Computed values

According to HSE03, Sn<sub>2</sub>GePb<sub>5</sub> [No. 6] (+4.5% biaxial strain in the (001) plane, other dimensions held) has a density of states within about 0.2 eV of the Fermi level of 0.195 states/eV per atom, an energy relative to the unstrained cell of 34.60 meV/atom and a mean in-plane stress, positive in tension of 2.930 GPa.

At the BLYP level, Hf4CoSi [I422] (on the lattice of Ta4CoSi) shows a density of states within about 0.2 eV of the Fermi level of 0.825 states/eV per atom.

According to DFT-HSE06, Ti<sub>2</sub>MoSn [No. 40] has a density of states within about 0.2 eV of the Fermi level of 0.872 states/eV per atom.

At the DFT-PBEsol level, BaSbBi [No. 65] (at 4.5 GPa) (remark: doubtful) shows a density of states within about 0.2 eV of the Fermi level of 0.401 states/eV per atom.

At the DFT-HSE06 level, W<sub>2</sub>Co<sub>3</sub>Al [No. 65] (-3.6% biaxial strain in the (001) plane) shows a density of states within about 0.2 eV of the Fermi level of 0.364 states/eV per atom, an energy relative to the unstrained cell of 52.64 meV/atom and a mean in-plane stress, positive in tension of -19.49 GPa.

At the HSE12s level, ZnSnAs<sub>2</sub> [No. 160] shows a density of states within about 0.2 eV of the Fermi level of 0.014 states/eV per atom and an energy relative to the I-42d structure of 46.41 meV/atom.

According to DFT (LDA), NbMoS<sub>3</sub>Se [No. 156] has a density of states within about 0.2 eV of the Fermi level of 0.457 states/eV per atom.

At the LAK level, Sn [P-62m] shows a density of states within about 0.2 eV of the Fermi level of 0.524 states/eV per atom.

At the DFT-PBEsol level, Sn<sub>2</sub>AsI [No. 166] (on the lattice of Pb2AsI) shows a density of states within about 0.2 eV of the Fermi level of 0.117 states/eV per atom.

At the WC level, Hf<sub>2</sub>CS [No. 160] (remark: doubtful: the average over energy may be far from the value at the Fermi level itself, and can even change the other way) shows a density of states within about 0.2 eV of the Fermi level of 0.110 states/eV per atom.

According to vdW-DF-cx, LuPd<sub>2</sub>Sn [No. 225] (+2.25% shear strain between [001] and [110]) has a density of states within about 0.2 eV of the Fermi level of 0.440 states/eV per atom, a mean Fermi velocity of 5.748 10⁵ m/s, an energy relative to the unstrained cell of 1.547 meV/atom and a shear stress of 1.264 GPa.

At the DFT (LDA) level, Y4O [Pm-3m] (on the lattice of La4O) shows a density of states within about 0.2 eV of the Fermi level of 1.300 states/eV per atom.

According to DFT-PBEsol, CaScZn<sub>4</sub> [No. 47] (+2% biaxial strain in the (001) plane, other dimensions held) has a density of states within about 0.2 eV of the Fermi level of 0.603 states/eV per atom, an energy relative to the unstrained cell of 6.639 meV/atom and a mean in-plane stress, positive in tension of 2.792 GPa.

According to DFT (LDA), Ta<sub>5</sub>Rh<sub>2</sub> [No. 139] has a density of states within about 0.2 eV of the Fermi level of 0.979 states/eV per atom.

At the HSE12 level, SrCaMg<sub>4</sub>Al<sub>2</sub>Sn<sub>2</sub> [No. 38] shows a density of states within about 0.2 eV of the Fermi level of 0.209 states/eV per atom.

According to DFT-r2SCAN, Ti4CoP [I422] has a density of states within about 0.2 eV of the Fermi level of 1.230 states/eV per atom, a Drude plasma energy (mean over directions) of 2.634 eV, a Drude plasma energy (in the basal plane) of 2.499 eV, a Drude plasma energy (along c) of 2.886 eV, a resistivity times mean free path, ρλ (mean over directions) of 12.72 10⁻¹⁶ Ω m² and a resistivity times mean free path, ρλ (in the basal plane) of 12.95 10⁻¹⁶ Ω m².

According to r²SCAN+D3(BJ), Zr<sub>3</sub>S<sub>3</sub>Se<sub>2</sub>Te [No. 156] (-2.4% biaxial strain in the (0001) plane, other dimensions held) has a density of states within about 0.2 eV of the Fermi level of 0.180 states/eV per atom, an energy relative to the unstrained cell of 11.90 meV/atom and a mean in-plane stress, positive in tension of -3.393 GPa.

At the DFT-r2SCAN level, TaTi<sub>2</sub>MoCo<sub>2</sub> [No. 42] shows a density of states within about 0.2 eV of the Fermi level of 1.014 states/eV per atom, a Drude plasma energy (mean over directions) of 2.576 eV and a resistivity times mean free path, ρλ (mean over directions) of 16.97 10⁻¹⁶ Ω m².

At the MS1 level, Ta<sub>3</sub>Cr [No. 123] (+2% biaxial strain in the (100) plane, other dimensions held) shows a density of states within about 0.2 eV of the Fermi level of 1.188 states/eV per atom, a mean Fermi velocity of 4.276 10⁵ m/s, an energy relative to the unstrained cell of 16.84 meV/atom and a mean in-plane stress, positive in tension of 8.219 GPa.

According to DFT-PBEsol, TaAl<sub>2</sub>Cu [No. 123] has a density of states within about 0.2 eV of the Fermi level of 0.259 states/eV per atom, a mean Fermi velocity of 6.501 10⁵ m/s, a shear modulus (Hill average) of 93.70 GPa, a Young's modulus (Hill average) of 233.7 GPa, an elastic constant C11 of 257.9 GPa and an elastic constant C12 of 106.7 GPa.

At the DFT-r2SCAN level, VWB<sub>2</sub> [No. 38] (at 10 GPa) shows a density of states within about 0.2 eV of the Fermi level of 0.405 states/eV per atom and a mean Fermi velocity of 5.123 10⁵ m/s.

At the HSE12 level, V<sub>4</sub>CP<sub>2</sub>N [No. 164] shows a density of states within about 0.2 eV of the Fermi level of 0.382 states/eV per atom.

According to DFT-HSE06, Co<sub>2</sub>AlGe<sub>2</sub> [No. 164] has a density of states within about 0.2 eV of the Fermi level of 0.262 states/eV per atom, a shear modulus (Hill average) of 73.09 GPa, a Young's modulus (Hill average) of 189.7 GPa, an elastic constant C11 of 232.6 GPa, an elastic constant C12 of 73.08 GPa and an elastic constant C13 of 114.4 GPa.

At the HSE12s level, alpha-Al (+3.38% shear strain between [001] and [110]) shows a density of states within about 0.2 eV of the Fermi level of 0.342 states/eV per atom and a mean Fermi velocity of 16.05 10⁵ m/s.

At the DFT-HSE06 level, ZrN [P-62m] shows a density of states within about 0.2 eV of the Fermi level of 0.517 states/eV per atom.

At the DFT (LDA) level, ZrAuIn<sub>2</sub> [No. 123] shows a density of states within about 0.2 eV of the Fermi level of 0.400 states/eV per atom and a mean Fermi velocity of 5.880 10⁵ m/s.

At the DFT-PBEsol level, Hf4AgN2S [P-6m2] shows a density of states within about 0.2 eV of the Fermi level of 0.465 states/eV per atom, a shear modulus (Hill average) of 86.17 GPa, a Young's modulus (Hill average) of 222.9 GPa, an elastic constant C11 of 293.6 GPa, an elastic constant C12 of 122.2 GPa and an elastic constant C13 of 123.5 GPa.

According to mBEEF, Ag<sub>3</sub>Al [No. 166] (remark: doubtful) has a density of states within about 0.2 eV of the Fermi level of 0.237 states/eV per atom and a mean Fermi velocity of 10.21 10⁵ m/s.

At the WC level, Ca<sub>3</sub>ZnAl<sub>3</sub>Ge<sub>2</sub> [No. 189] shows a density of states within about 0.2 eV of the Fermi level of 0.346 states/eV per atom.

At the DFT (LDA) level, NbRu<sub>3</sub> [No. 194] shows a density of states within about 0.2 eV of the Fermi level of 1.319 states/eV per atom.

At the DFT-HSE06 level, YNiGa [No. 187] shows a density of states within about 0.2 eV of the Fermi level of 0.565 states/eV per atom and a mean Fermi velocity of 5.945 10⁵ m/s.

According to WC, Ca<sub>3</sub>InO [No. 221] (at 2 GPa) has a density of states within about 0.2 eV of the Fermi level of 0.731 states/eV per atom.